Formula, Symmetry, System, Functional, Remark, Result
V₄Se₃S₅, "Cm, monoclinic", -, rVV10, -, mean Se–neighbor distance (3 nearest neighbors) 2.518 Å; mean S–neighbor distance (3 nearest neighbors) 2.376 Å
Mg₃Sc₃Rh₂, "P6̄2m, hexagonal", "hafnium-on-scandium substitution (Hf_Sc), 1 out of 9", SevenNet-0 (machine-learned potential), -, substitutional energy 0.31 eV
TiSnPt₂Se₈, "P1̄, triclinic", "antimony-on-selenium substitution (Sb_Se) (site 4 of 4), 1 out of 16", r2SCAN, doubtful: it includes the strain energy of another functional's geometry, substitutional energy 1.57 eV
(112̄0) Au₂SbTe surface, "R3̄m, rhombohedral", 8.1 Å thick film, MACE-MPA-0 (machine-learned potential), -, surface energy per unit area 0.40 J/m^2
(010) Sr₆GeN₂ surface, "C2/m, monoclinic", 10.5 Å thick film, HSE12s, -, DOS near E_F (about ±0.2 eV) 0.463 states/eV per atom
NaTl₃Br₄, "Cmmm, orthorhombic", "neutral sodium vacancy defect (Vac_Na), 32-atom supercell, referenced to the pure elements", r2SCAN, -, formation energy E_f 3.51 eV
(112̄0) YInSe₂ surface, "R3m, rhombohedral", 6.1 Å thick film, HSE06, -, surface energy per unit area 0.54 J/m^2
Ti₂FeRh₅B₂, "P4/mbm, tetragonal", "neutral rhodium vacancy defect (Vac_Rh) (4-fold site), 40-atom supercell, referenced to the pure elements", r2SCAN, -, formation energy E_f 1.83 eV